When Ir₄CoFeMo₂ [Pmmm] (2 + 2 superlattice) is calculated with r2SCAN meta-GGA, the average bond length from Co to its 12 closest atoms is 2.676 Å.
We ran DFT (PBEsol) on Ni₂Co₃Fe₃ [P2/m] (1 + 1 superlattice) and found that its average bond length from Co to its 12 closest atoms is 2.472 Å and its average bond length from Fe to its 12 closest atoms is 2.476 Å.
When Cu₂Ni₃Co₃ [Pmn2₁] (2 + 2 superlattice) is calculated with DFT (PBEsol), the average bond length from Co to its 12 closest atoms is 2.467 Å.